With CCSD(T)//ωB97X-D3(BJ), we obtain for the gas-phase dissociative ionization e⁻ + (CH2SiH3)2 → SiH3CH2CH2SiH2⁺ + H + 2 e⁻ (parent molecule: 1,4-disilabutane) (remark: not checked against measurements) a 0 K thermochemical threshold energy of 10.20 eV.
Calculations on one Ca atom on a perfect GaSe monolayer without a substrate with rev-vdW-DF2 on r2SCAN+rVV10 geometries (remark: not checked against measurements) yield a through-plane migration barrier across the sheet from the landing site of 1.54 eV.